{"compound": "Fe5Pd", "space_group": "Cmmm, no. 65", "method": "r²SCAN", "largest atom-resolved magnetic moment [μB]": 3.00, "saturation magnetisation μ_0M_s [T]": 2.27, "spin polarization ratio at the Fermi energy (absolute value) [%]": 38, "FM stabilisation energy against the most favourable competing order [meV per magnetic atom]": 178}
{"compound": "NaTmTe2", "space_group": "R-3m, no. 166", "method": "HSE", "remark": "4f levels left out", "calculated band gap [eV]": 1.85}